clean W(110), reaction [C6H13F3NSi]* + Hf(NMe2)4 → NMe2* + [C6H13F3NSi]Hf(NMe2)3* (Hf(NMe2)4 = tetrakis(dimethylamido)hafnium) at a full inhibitor layer of (dimethylamino)dimethyl(3,3,3-trifluoropropyl)silane (bound by SiMe2(C2H4CF3)(NMe2) → SiC6H13NF3* + CH3*; 1.3 per nm²), slab cell with a surface area of 1.48 nm² by optB88-vdW//r²SCAN+rVV10 (remark: not checked against measurements; an unconfirmed saddle; the reference layer relaxed to a lower form) => transition-state energy (relative to the separated reactants) 1.32 eV, activation barrier (from the adsorbed state) 2.70 eV
clean Ru(0001), reaction Hf(NMe2)4 → Hf(NMe2)3* + NMe2* (Hf(NMe2)4 = tetrakis(dimethylamido)hafnium) at a full inhibitor layer of diethyl disulfide (bound by Et2S2 → 2 C2H5S*; 2.5 per nm²), less one molecule per cell,, slab cell with a surface area of 1.57 nm² by rev-vdW-DF2//r²SCAN+rVV10 (remark: not checked against measurements) => transition-state energy (relative to the separated reactants) -0.29 eV, activation barrier (from the adsorbed state) 0.57 eV, shift of the transition-state energy by the inhibitor (inhibited less uninhibited surface, each at its best site) 2.27 eV, reaction energy (from the separated reactants to the adsorbed products) -0.71 eV
clean Mo(110), reaction [C4H12O3Si]* + Mo(CO)6 → [C4H12O3Si]Mo(CO)5* + CO at a full inhibitor layer of butyltrihydroxysilane (bound by Si(nBu)(OH)3 → SiC4H11O3* + ½ H2; 5.2 per nm²), less one molecule per cell,, slab cell with a surface area of 1.54 nm² by optB88-vdW//r²SCAN+rVV10 (remark: not checked against measurements; from a constrained structure, not a true saddle; the reference layer relaxed to a lower form) => transition-state energy (relative to the separated reactants) 4.30 eV, activation barrier (from the adsorbed state) 4.95 eV
amorphous HfO2 with 6.7 OH per 100 Å² of surface, reaction O-H* + HfCl4 → O-HfCl3* + HCl at a full inhibitor layer of dichlorodimethylsilane (bound by SiMe2Cl2 + H* → SiC2H6Cl* + HCl; 3.3 per nm²), slab cell with a surface area of 1.19 nm² by rev-vdW-DF2//r²SCAN+rVV10 (remark: not checked against measurements; one patch of a glass that a learned potential made) => transition-state energy (relative to the separated reactants) 1.51 eV, activation barrier (from the adsorbed state) 2.07 eV, shift of the transition-state energy by the inhibitor (inhibited less uninhibited surface, each at its best site) 2.82 eV, reaction energy (from the separated reactants to the adsorbed products) 0.23 eV, reaction energy (from the separated reactants to the separated products) 0.48 eV
hydroxylated rutile SnO2(110) with terminal and bridging OH at 4.7 and 4.7 per nm² respectively, reaction O-[C3H9Si]* + Hf(NMe2)4 → O-Hf(NMe2)3* + [C3H9Si]NMe2 (Hf(NMe2)4 = tetrakis(dimethylamido)hafnium) at a full inhibitor layer of (dimethylamino)trimethylsilane (bound by SiMe3(NMe2) + H* → SiC3H9* + C2H7N; 2.3 per nm²), slab cell with a surface area of 1.29 nm² by optB88-vdW//r²SCAN+rVV10 (remark: not checked against measurements; a higher saddle may lie on the way; an unconfirmed saddle; may be too low, as electrons probably enter the slab's coarsely sampled conduction band; other bonds change too; sensitive to the slab's thickness; the true top may be higher) => transition-state energy (relative to the separated reactants) 0.76 eV, activation barrier (from the adsorbed state) 1.60 eV
clean Co(0001), reaction MoCl5 → MoCl4* + Cl* at a full inhibitor layer of trimethoxy(propyl)silane (bound by Si(nPr)(OMe)3 → SiC6H15O3* + ½ H2; 1.4 per nm²), less one molecule per cell,, slab cell with a surface area of 1.47 nm² by rev-vdW-DF2//r²SCAN+rVV10 (remark: not checked against measurements; an unconfirmed saddle; its electronic state is in doubt) => transition-state energy (relative to the separated reactants) -4.03 eV, activation barrier (from the adsorbed state) 0.22 eV
disordered RuO2 layer on Ru(0001), with 3.8 OH per nm² (a model of ruthenium's native oxide), reaction [C6H6N]* + MoCl5 → Cl* + [C6H6N]MoCl4 at a full inhibitor layer of aniline (bound by aniline + OH* → C6H6N* + H2O; 3.8 per nm²), 1.57 nm² cell by rev-vdW-DF2//r²SCAN+rVV10 (remark: not checked against measurements; a structure isn't fully relaxed; from a constrained structure, not a true saddle; its electronic state is in doubt; one patch of a glass that a learned potential made) => transition-state energy (relative to the separated reactants) 0.31 eV
clean Cu(110), reaction Ru(tmm)(CO)3 → Ru(CO)3* + tmm* (Ru(tmm)(CO)3 = tricarbonyl(trimethylenemethane)ruthenium) at a full inhibitor layer of aniline (bound by aniline → C6H6N* + ½ H2; 3.7 per nm²), slab cell with a surface area of 1.08 nm² by rev-vdW-DF2//r²SCAN+rVV10 (remark: not checked against measurements; a surface atom is drawn up, over an unknown barrier; from a constrained structure, not a true saddle) => transition-state energy (relative to the separated reactants) 3.91 eV, activation barrier (from the adsorbed state) 4.43 eV, shift of the transition-state energy by the inhibitor (inhibited less uninhibited surface, each at its best site) 5.66 eV